{"formula": "electrically neutral 180° domain boundary in a monolayer of GeS in the SnS structure type", "case": "at +2% strain along the armchair axis with the other axis held, started between two rows, two walls per 10 cells", "xc": "PBEsol", "remark": "not checked against measurements; the wall may be at a saddle, and functionals differ widely", "domain wall formation energy (< 0 when stripe domains are lower in energy) [meV/Å]": 77.99, "domain-wall width from the steepest row-to-row gradient [Å]": 4.4, "max. polar off-centering between DWs divided by the monodomain value": 0.99}
{"formula": "SiH2(SiH3)-H + H2SO5 reaction (aqueous Si-H oxidation, cluster model of Si)", "case": "3 additional explicit water molecules, 1 M preassociated etchant, single-step oxidation", "xc": "ωB97M-V/SMD//B3LYP-D4", "remark": "this method missed its lab check", "relative electronic energy of the pre-reactive complex (separated reactants set to zero) [kJ/mol]": -14.7, "electronic energy of the product complex relative to the isolated reactants [kJ/mol]": -460.1}
{"formula": "β-Ga2O3", "sg": "C2/m", "case": "Li on Ga's site next to Si on Ga's site, charge 0, spin 1/2, on the Ga site with 4 O at a mean 1.84 Å and the Ga site with 4 O at a mean 1.84 Å, about C1 symmetry, nucleus: O with 3 Ga at 1.85 to 1.99 Å, 2.53 Å from the atom with the most spin", "xc": "r²SCAN on HSE06 geometries", "remark": "in a test radical the isotropic part was over 25% off the all-electron value", "a_iso(¹⁷O) [MHz]": -33.8, "anisotropic part b of the ¹⁷O hyperfine interaction (A∥ = a_iso + 2b) [MHz]": -24.5}
{"formula": "non-crystalline In-Zn oxide of metal composition In:Zn = 1:1", "case": "In atom (bonded to 6 O; 3.65 Å from the defect) at an O vacancy holding two H (charge 0; as two H on metals; the missing O was bonded to 2 In and 2 Zn; nearest metals Zn at 2.0 Å, In at 2.1 Å, Zn at 2.5 Å, In at 2.7 Å and In at 3.4 Å)", "xc": "HSE06 on r²SCAN geometries", "remark": "such values missed their lab check, which had only other elements; a learned potential made the glass; the structure isn't a minimum in HSE06", "indium-115 quadrupolar coupling C_Q [MHz]": 107}
{"formula": "La2O3 (amorphous)", "case": "reaction La-O + NH3 → La-NH2 + H-O of one molecule with one La-O bond, 3-bond average, typical sites", "xc": "PBE0-D3(BJ) on r²SCAN+rVV10 geometries", "remark": "the same calculation in r2SCAN+rVV10 missed its lab check on reaction energies; a learned potential made the glass; the search is unsure in glasses with a metal; at some sites the attacked bond doesn't fully break; at some sites it includes a lasting rearrangement of the glass", "reaction energy relative to the gas-phase molecule and the pristine glass (negative = exothermic) [eV]": 0.20}
{"formula": "Zn2SnO4", "sg": "P4122", "case": "Pd on Sn's site", "xc": "DD-RSH-CAM", "remark": "less sure for a partly filled d or f shell; the host's gap may be too wide", "charge-state transition level (0/+) referenced to the VBM [eV]": 1.47, "charge-state transition level (0/+) under the CBM [eV]": 3.31, "charge-state transition level (−/0) referenced to the VBM [eV]": 3.72, "charge-state transition level (−/0) under the CBM [eV]": 1.06, "charge-state transition level (2−/−) referenced to the VBM [eV]": 4.25, "charge-state transition level (2−/−) under the CBM [eV]": 0.53}
{"formula": "diamond-cubic Ge", "sg": "Fd-3m", "case": "W on Ge's site, at the measured lattice, charge -1, spin 1/2, about D2d symmetry, nucleus: W with 4 Ge at 2.44 to 2.45 Å, part of the defect and with the most spin", "xc": "PBEsol on HSE06 geometries", "remark": "transition-metal guests' couplings missed their lab check; much of the isotropic part may be the PAW potential's error; the PAW potential made test molecules' isotropic parts too large; the orbital term is left out, and may be large; the isotropic part lacks core polarization", "isotropic hyperfine parameter a for ¹⁸³W [MHz]": -16.5}
{"formula": "CH3C(CH)NH2 on θ-CuAl2(101), Al/Cu termination", "xc": "optB88-vdW//rev-vdW-DF2", "remark": "the same calculation in rev-vdW-DF2 missed its lab check", "formation energy taking CH4(g), NH3(g) and H2(g) as reference states [eV]": 2.43}
{"formula": "gas-phase reaction Hf(CH3)2Cp2 + Si(CH3)(OSiH3)3 → Hf(CH3)3Cp + Si(OSiH3)3(cyclo[CHCHCHCHCH])", "case": "second reactant: a molecular model of a methyl; surface modeled: a low-k organosilicate", "xc": "ωB97X-D3(BJ)", "entropy of reaction at 298 K and 1 bar [J/(mol K)]": 53.3, "change in zero-point energy on reaction [kJ/mol]": -15.8}
{"formula": "In-Ga-Zn oxide (amorphous, 1:4:1 metal atomic ratio)", "case": "O atom (bonded to 3 Ga; 2.77 Å from the defect) at an O vacancy holding one H (charge -1; as H on metal; the missing O was bonded to 3 Ga; nearest metals Ga at 1.6 Å, Ga at 1.7 Å, Ga at 2.1 Å, Ga at 3.4 Å and Ga at 3.5 Å)", "xc": "LAK on r²SCAN geometries", "remark": "such values missed their lab check; a learned potential made the glass; metals trap two of the electrons, and in HSE06 such forms are almost never as stable as charge +1", "¹⁷O quadrupole coupling constant (C_Q) [MHz]": 4.79}
{"formula": "CO2* → CO* + O* on Ni/Si-terminated NiSi(111) with 8.6 CO/nm² preadsorbed", "case": "periodic surface cell of 1.16 square nanometres", "xc": "rev-vdW-DF2", "remark": "this method missed its lab check on clean surfaces' barriers", "coverage-induced shift of the transition-state energy from its clean-surface value, both relative to the gas phase [eV]": 0.36}
{"formula": "reaction MoH2Cp2* → MoH2(cyclo[CCHCHCHCH])(Cp)* + H* on Si-terminated tetragonal MoSi2(112) precovered with 7.3 H per nm²", "case": "periodic surface cell of 1.65 square nanometres", "xc": "optB88-vdW//rev-vdW-DF2", "remark": "the same calculation in rev-vdW-DF2 missed its lab check on clean surfaces' barriers", "transition-state energy referenced to the vapor-phase reactant [eV]": -0.17}
{"formula": "Cu (copper)", "sg": "Fm-3m", "case": "Br interstitial defect (Br_i), metastable kick-out configuration, Br on an Cu site with that Cu pushed out, coordinated by 9 Cu, Cu relaxed off-lattice, 0.53 Å from nearest ideal Cu site", "xc": "r²SCAN", "remark": "not checked against measurements; the small cell strains the interstitial, raising its energy", "relative energy above the r2SCAN lowest-energy site, where Br has 6 Cu nearest neighbors and host Cu atoms are relaxed off their lattice sites, no ZPE [eV]": 0.08}
{"formula": "Mg3CdTe4", "sg": "P-43m", "case": "substitutional Hf on the Mg site (Hf_Mg), atomically ordered alloy, each species in equilibrium with its pure elemental phase", "xc": "rev-vdW-DF2 with HSE06 band edges", "remark": "not checked against measurements", "formation energy (EF = Eg/2) [eV]": 1.93, "most stable charge state with the Fermi level at midgap [e]": 2}
{"formula": "an extra Ir atom in amorphous La2Si2O7", "case": "charge 0, mean over cells", "xc": "r²SCAN", "remark": "a learned potential made the glass", "Ir Bader charge, transition-state configuration of migration [e]": 0.01, "net spin moment at the transition state of migration [Bohr magnetons]": 1, "Ir nearest-neighbor distance at the top of the migration barrier [Å]": 1.92, "transition-state strain energy of the glass matrix for migration [eV]": 2.45}
{"formula": "amorphous In-Zn oxide (In:Zn = 2:1)", "case": "In atom (bonded to 6 O; 3.78 Å from the defect) at interstitial H (charge -1; as a hydroxyl; nearest metals Zn at 2.4 Å, Zn at 2.5 Å, In at 2.7 Å, In at 2.8 Å and In at 3.0 Å)", "xc": "r²SCAN", "remark": "such values missed their lab check, which had only other elements; a learned potential made the glass; metals trap two of the electrons, and in HSE06 such forms are almost never as stable as charge +1; includes a lasting rearrangement of the glass", "indium-115 quadrupolar coupling C_Q [MHz]": -254, "electric-field-gradient (EFG) asymmetry η": 0.51}
{"formula": "mono-Cl-terminated Si(100)-(2×1) (one Cl bonded to each dimer atom)", "case": "etch step (*O)(*Si)(*SiCl)SiCl + Cl(g) → Si-Cl-Si, with the radical bridging the two atoms whose bond has parted (Cl• breaking the Si-Si dimer bond; O inserted in one of its back bonds), in-plane supercell area: 1.18 nm2", "xc": "HSE06-D3(BJ)//r²SCAN+rVV10", "remark": "not checked against measurements; the product isn't quite the equation's; without the halogen atom's spin-orbit coupling", "ΔE_rxn (separated reactants → product, most favourable site found) [eV]": -1.95}
{"formula": "Ge vacancy near the GeO2/Ge(001) interface", "case": "Ge side of interface 1, 5.1 Å in, site bound to 4 Ge", "xc": "HSE06", "remark": "one site in one model", "net spin moment of the cell at charge -4 [Bohr magnetons]": 0.00, "R_min(Ge-Ge) across the vacancy (charge -4) [Å]": 2.96}
{"formula": "non-crystalline In-Ga oxide of metal composition In:Ga = 1:1", "case": "O atom (bonded to 2 In and 2 Ga; to 2 In and 1 Ga without the defect; 3.97 Å from the defect) at an O vacancy holding one H (charge -1; as H on metal; the missing O was bonded to 1 In and 2 Ga; nearest metals Ga at 1.7 Å, In at 2.0 Å, Ga at 3.0 Å, Ga at 3.5 Å and Ga at 3.5 Å)", "xc": "r²SCAN", "remark": "not checked against measurements; a learned potential made the glass; it may ionize in a larger cell; metals trap two of the electrons, and in HSE06 such forms are almost never as stable as charge +1; includes a lasting rearrangement of the glass; without the cell's charged background, about 0.2 eV higher per unit of positive charge; with the core hole its sign may differ", "initial-state chemical shift of the O 1s binding energy from its mean in the defect-free film [eV]": -0.31, "initial-state O 1s core-level binding energy shift relative to the same atom in the defect-free structure [eV]": 0.01}
{"formula": "atomic S on the Si-terminated C49-TiSi2(021) surface", "case": "axes a < c < b, 1.2 S atoms/nm², most stable site", "xc": "rev-vdW-DF2", "remark": "the real surface would probably be partly covered by its own adatoms", "ν_min(S) (lowest of 3 modes, fixed host) [cm^-1]": 182, "S vibrational frequency (second highest of three modes, frozen lattice) [cm^-1]": 205, "S vibrational frequency (highest of three modes, frozen lattice) [cm^-1]": 360}
{"formula": "monoclinic zirconium(IV) oxide", "case": "substitutional Ni on the Zr site (Ni_Zr), μ_tot(q = +2) = 2 μB, μ_tot(q = +1) = 1 μB, q = +2 in a metastable atomic configuration", "xc": "HSE06 + one-dimensional multiphonon theory", "remark": "the same atoms are lower as another defect; the host also self-traps holes; from an extrapolated curve; such values missed their lab check badly, and real capture can be far faster", "direct multiphonon hole capture cross-section at 300 K, charge state +1 [cm²]": 1.9e-18, "direct multiphonon hole capture cross-section at 150 K, charge state +1 [cm²]": 3.2e-20, "direct multiphonon hole capture cross-section at 450 K, charge state +1 [cm²]": 1.4e-17, "direct multiphonon hole capture coefficient at 300 K for the defect in charge state +1 [cm³/s]": 1.2e-11, "Ea(σp) near 300 K, q = +1 before capture [eV]": 0.14}
{"formula": "In-Ga-Zn oxide (amorphous, 5:1:6 metal atomic ratio)", "case": "O atom (bonded to 3 In and 2 Zn; to 3 In and 1 Zn without the defect; 2.42 Å from the defect) at an O vacancy with one H 2.7 Å away (charge -1; as H on metal; the missing O was bonded to 1 In and 3 Zn; the metals nearest to the vacant site are Zn at 1.6 Å, Zn at 1.8 Å, In at 2.0 Å, Zn at 2.2 Å and Zn at 3.1 Å)", "xc": "LAK on r²SCAN geometries", "remark": "such values missed their lab check; a learned potential made the glass; it may ionize in a larger cell; metals trap two of the electrons, and in HSE06 such forms are almost never as stable as charge +1", "¹⁷O quadrupole coupling constant (C_Q) [MHz]": -1.57}
{"formula": "parallel bilayer of CdI2-type ZnBr2 on GaSe sliding from AbbA BcA to AbbA CaB stacking", "case": "stacking notation starts at the bottom, capitals mark anions, common in-plane lattice imposed on the layers", "xc": "r²SCAN+rVV10", "remark": "not checked against measurements; rough, as the fitted sliding curve is poor", "barrier to slide out of AbbA BcA stacking [meV per unit cell]": 12.62, "sliding barrier per area (out of AbbA BcA stacking) [meV/Å²]": 1.042, "sliding energy barrier from AbbA CaB stacking [meV per unit cell]": 10.99}
{"formula": "SiI2CH2CHCH2(ads) → CH2CHCH2(ads) + SiI2(ads) on mixed-terminated (Co/Si) CoSi2(110)", "xc": "harmonic transition-state theory on r²SCAN+rVV10//rev-vdW-DF2", "remark": "the same calculation in rev-vdW-DF2 missed its lab check on barriers; no saddle, and the path may rise further", "log10 of the forward rate coefficient in s⁻¹ at 200 °C": 0.2, "log10 of the forward rate coefficient in s⁻¹ at 300 °C": 2.7, "log10 of the forward rate coefficient in s⁻¹ at 400 °C": 4.4}